DFT results

Task: estimate the r2SCAN result for ZnInGaSe2S2 (C2).
Answer: elastic constant (C44) 35.0 GPa, elastic constant (C55) 15.6 GPa, elastic constant (C66) 33.3 GPa, elastic constant (C15) -0.4 GPa, elastic constant (C25) 0.1 GPa and elastic constant (C35) 0.9 GPa

Q: What does r²SCAN+rVV10 give for Sr2C2I (P-1)?
A: The plasma frequency is 1.87 eV, the rms Fermi velocity is 3.83 ×10⁵ m/s, the resistivity times mean free path is 56.2 ×10⁻¹⁶ Ω m², the lowest plasma frequency is 0.95 eV, the highest plasma frequency is 2.35 eV and the resistivity times mean free path along best axis is 34.0 ×10⁻¹⁶ Ω m².

Task: estimate the r²SCAN shifted to the HSE06 gap result for TlSc5S8 (C2/m).
Answer: theoretical onset above band gap 0.44 eV, onset of direct absorption at 10 per μm 3.33 eV, direct absorption at 589 nm 0.00 per μm and efficiency of an ideal solar cell 0.5 μm thick by direct absorption 5.4 %

Q: What does r2SCAN give for SrNiSi (Pnma)?
A: The electrons per atom (filled shells, Ni 3d) is 9.0, the band centre from the Fermi level (filled shells, Ni 3d) is -2.15 eV, the electrons per atom (filled shells, Si 3p) is 3.6 and the band centre from the Fermi level (filled shells, Si 3p) is -2.54 eV.

Task: estimate the r2SCAN result for Na3PdRh3S8 (R-3m).
Answer: hole mass (in the ab plane) 2.0 m_e and hole mass (along c) 1.9 m_e

Task: estimate the r²SCAN+rVV10 result for C8H16N2O12Se2V2 (P-1).
Answer: energy above hull 217 meV/atom, cohesive energy 4.57 eV/atom and density 2.41 g/cm³

Task: estimate the HSE06 result for Ca6N2Te3 (I4/mmm).
Answer: theoretical band gap 2.02 eV

Task: estimate the r2SCAN result for beta-Ba3Ge4 (P42/mnm).
Answer: mean electron mass 0.59 m_e